Simulation summary

When SrCaRhCu (Amm2) is calculated with r2SCAN meta-GGA, the absorption of a small sphere in water (400 to 700 nm) is 22 μm²/μm³ and the absorption of a small sphere in water (700 to 1350 nm) is 6.8 μm²/μm³.
We ran r2SCAN meta-GGA on cubic HfTiRhIr (F-43m, No. 216) and found that its absorption of a small sphere in water (400 to 700 nm) is 14 μm²/μm³ and its absorption of a small sphere in water (700 to 1350 nm) is 7.5 μm²/μm³.
We ran r2SCAN meta-GGA on rhombohedral Mg4Pt5Sb4 (R3m, No. 160) and found that its absorption of a small sphere in water (400 to 700 nm) is 19 μm²/μm³ and its absorption of a small sphere in water (700 to 1350 nm) is 7.8 μm²/μm³.
We ran r2SCAN meta-GGA on Hf2VCr3 (R-3m) and found that its absorption of a small sphere in water (400 to 700 nm) is 11 μm²/μm³ and its absorption of a small sphere in water (700 to 1350 nm) is 3.2 μm²/μm³.
When Ta5GaSi2 (I4/mcm) is calculated with r2SCAN meta-GGA, the absorption of a small sphere in water (400 to 700 nm) is 13 μm²/μm³ and the absorption of a small sphere in water (700 to 1350 nm) is 4.7 μm²/μm³.
We ran r2SCAN meta-GGA on YHfPt4Ga2 (P-6m2) and found that its absorption of a small sphere in water (400 to 700 nm) is 17 μm²/μm³ and its absorption of a small sphere in water (700 to 1350 nm) is 6.2 μm²/μm³.
We ran r2SCAN meta-GGA on La4PdIn (C2/c) and found that its absorption of a small sphere in water (400 to 700 nm) is 21 μm²/μm³ and its absorption of a small sphere in water (700 to 1350 nm) is 4.4 μm²/μm³.
We ran r2SCAN+rVV10 on monoclinic Sr3Ag2Bi4 (C2/m, No. 12) and found that its absorption of a small sphere in water (400 to 700 nm) is 15 μm²/μm³ and its absorption of a small sphere in water (700 to 1350 nm) is 6.5 μm²/μm³.
We ran r2SCAN meta-GGA on orthorhombic MgRhCu (Imma, No. 74) and found that its absorption of a small sphere in water (400 to 700 nm) is 18 μm²/μm³ and its absorption of a small sphere in water (700 to 1350 nm) is 4.6 μm²/μm³.
We ran r2SCAN meta-GGA on triclinic In5Ga2Sn (P-1, No. 2) and found that its absorption of a small sphere in water (400 to 700 nm) is 4.7 μm²/μm³ and its absorption of a small sphere in water (700 to 1350 nm) is 1.5 μm²/μm³.
When FeSi-type ZrSb is calculated with r2SCAN meta-GGA, the absorption of a small sphere in water (400 to 700 nm) is 12 μm²/μm³ and the absorption of a small sphere in water (700 to 1350 nm) is 5.3 μm²/μm³.
We ran r2SCAN meta-GGA on trigonal Ta3C2 (P-3m1, No. 164) and found that its absorption of a small sphere in water (400 to 700 nm) is 12 μm²/μm³ and its absorption of a small sphere in water (700 to 1350 nm) is 5.0 μm²/μm³.
When orthorhombic Ta3Rh4In (Pmma, No. 51) is calculated with r2SCAN meta-GGA, the absorption of a small sphere in water (400 to 700 nm) is 12 μm²/μm³ and the absorption of a small sphere in water (700 to 1350 nm) is 4.2 μm²/μm³.
We ran r2SCAN meta-GGA on ScHfPdCu (F-43m) and found that its absorption of a small sphere in water (400 to 700 nm) is 27 μm²/μm³ and its absorption of a small sphere in water (700 to 1350 nm) is 7.3 μm²/μm³.
We ran r2SCAN meta-GGA on orthorhombic Ba2NiIrIn4 (Amm2, No. 38) and found that its absorption of a small sphere in water (400 to 700 nm) is 21 μm²/μm³ and its absorption of a small sphere in water (700 to 1350 nm) is 6.5 μm²/μm³.
We ran r2SCAN meta-GGA on hexagonal Y2Ni3Si (P63/mmc, No. 194) and found that its absorption of a small sphere in water (400 to 700 nm) is 14 μm²/μm³ and its absorption of a small sphere in water (700 to 1350 nm) is 4.8 μm²/μm³.
When tetragonal La10Sn4N3 (I4/mmm, No. 139) is calculated with r2SCAN meta-GGA, the absorption of a small sphere in water (400 to 700 nm) is 18 μm²/μm³ and the absorption of a small sphere in water (700 to 1350 nm) is 8.0 μm²/μm³.
We ran r2SCAN meta-GGA on orthorhombic Ca3Rh2P3 (Cmcm, No. 63) and found that its absorption of a small sphere in water (400 to 700 nm) is 18 μm²/μm³ and its absorption of a small sphere in water (700 to 1350 nm) is 7.4 μm²/μm³.
When Cu6Ga2Al (C2/m) is calculated with r2SCAN meta-GGA, the absorption of a small sphere in water (400 to 700 nm) is 18 μm²/μm³ and the absorption of a small sphere in water (700 to 1350 nm) is 3.1 μm²/μm³.
When tetragonal Sr2Ni4GaGe3 (P-4m2, No. 115) is calculated with r2SCAN meta-GGA, the absorption of a small sphere in water (400 to 700 nm) is 30 μm²/μm³ and the absorption of a small sphere in water (700 to 1350 nm) is 5.7 μm²/μm³.
We ran r2SCAN+rVV10 on orthorhombic Ag2ICl2 (Immm, No. 71) and found that its absorption of a small sphere in water (400 to 700 nm) is 27 μm²/μm³ and its absorption of a small sphere in water (700 to 1350 nm) is 5.8 μm²/μm³.
We ran r2SCAN meta-GGA on La5RhGa2 (Pbam) and found that its absorption of a small sphere in water (400 to 700 nm) is 19 μm²/μm³ and its absorption of a small sphere in water (700 to 1350 nm) is 5.3 μm²/μm³.
When monoclinic SrIrIn (C2/m, No. 12) is calculated with r2SCAN meta-GGA, the absorption of a small sphere in water (400 to 700 nm) is 16 μm²/μm³ and the absorption of a small sphere in water (700 to 1350 nm) is 7.5 μm²/μm³.
When monoclinic Pt2CuAu8 (C2/m, No. 12) is calculated with r2SCAN meta-GGA, the absorption of a small sphere in water (400 to 700 nm) is 21 μm²/μm³ and the absorption of a small sphere in water (700 to 1350 nm) is 4.8 μm²/μm³.